First-principles data

AgSSeY in R-3m, (10-11) facet, 11.2 Å thick film by r2SCAN+D3(BJ) => electron affinity χ 3.70 eV